formula	space group	case	functional	remark	result
cubic indium phosphide	F-43m	vacancy on the phosphorus sublattice neighboring silicon at the indium position, charge 0, Cs symmetry, local vibrational mode: the highest of 6	r2SCAN	-	change in harmonic wavenumber when the defect's silicon-28 atom is replaced by silicon-30 -4.9 1/cm
V_O defect in the interface region of GeO2 on Ge(111)	-	1.4 Å into the amorphous GeO2 from interface 1, at a site bonded to 2 Ge	r2SCAN	one site in one model; not converged with the cell's size; the same calculation in HSE06 missed its lab check	effective correlation energy U (negative for negative-U behavior), charge state +1 -1.19 eV
a-SiO2 (4.1 OH/nm²)	-	reaction O-H* + O-Ta(NtBu)(NMe2)2* → (O)2Ta(NtBu)(NMe2)* + HNMe2 (later ligand exchange; following O-H* + Ta(NtBu)(NMe2)3 → O-Ta(NtBu)(NMe2)2* + HNMe2; the grafted Ta is bonded to one O of the surface), 1.45 nm² cell	r2SCAN+rVV10	one patch of a glass that a learned potential made; so low a frequency is only rough	lower bound on the magnitude of the unstable-mode frequency at the transition state 54 1/cm
amorphous In-Zn oxide (In:Zn = 1:5)	-	H atom (neighbours Zn at 1.76 Å (which has 3 O), Zn at 1.78 Å (3 O), Zn at 1.88 Å (3 O); nearest O at 2.70 and 2.79 Å) at an O vacancy holding one H (charge -1; as H on metal; the missing O was bonded to 4 Zn; nearest metals Zn at 1.9 Å, Zn at 1.9 Å, Zn at 2.0 Å, Zn at 2.5 Å and In at 3.0 Å)	HSE06 on r2SCAN geometries	such values missed their lab check, which had only other elements; a learned potential made the glass; it may ionize in a larger cell; metals trap two of the electrons, and in HSE06 such forms are almost never as stable as charge +1	C_Q(²H) 0.040 MHz; quadrupole asymmetry parameter η 0.82